First-principles data

formula & symmetry & method & density [g/cm³] & mean distance to the nearest neighbour [Å] & lattice constant a [Å] & lattice constant b [Å] & lattice constant c [Å] & β of the conventional cell [°] \\
\hline
Co2PdPtNi5 & Cm & DFT (r2SCAN) & 11.20 & 2.472 & 10.76 & 3.630 & 5.705 & 108.5 \\
Fe2RuNi2Cu & C2 & DFT (PBEsol) & 9.710 & 2.484 & 4.345 & 7.528 & 4.367 & 109.5 \\